Simulation summary

gas-phase reaction SnCl3I → SnCl3 + I
functional: PBE0-D3(BJ)
d_reactant(Sn-I), leaving ligand: 2.638 Å
total Wiberg-Mayer bond order to the leaving ligand: 0.96
relaxed force constant (1/compliance constant) of the scissile bond: 174 N/m
net Bader charge on the leaving group in the reactant: -0.30 e
vertical electronic dissociation energy (unrelaxed fragments): 265 kJ/mol

the gas-phase reaction SnH3I → SnH3 + I
functional: PBE0-D3(BJ)
d_reactant(Sn-I), leaving ligand: 2.686 Å
total Wiberg-Mayer bond order to the leaving ligand: 0.95
relaxed force constant (1/compliance constant) of the scissile bond: 155 N/m
net Bader charge on the leaving group in the reactant: -0.44 e
vertical electronic dissociation energy (unrelaxed fragments): 306 kJ/mol

gas-phase reaction SnI4 → SnI3 + I
functional: PBE0-D3(BJ)
d_reactant(Sn-I), leaving ligand: 2.667 Å
total Wiberg-Mayer bond order to the leaving ligand: 0.92
relaxed force constant (1/compliance constant) of the scissile bond: 156 N/m
net Bader charge on the leaving group in the reactant: -0.33 e
vertical electronic dissociation energy (unrelaxed fragments): 250 kJ/mol

the gas-phase reaction SnMe3I → SnMe3 + I
functional: PBE0-D3(BJ)
d_reactant(Sn-I), leaving ligand: 2.715 Å
total Wiberg-Mayer bond order to the leaving ligand: 0.88
relaxed force constant (1/compliance constant) of the scissile bond: 139 N/m
net Bader charge on the leaving group in the reactant: -0.51 e
vertical electronic dissociation energy (unrelaxed fragments): 336 kJ/mol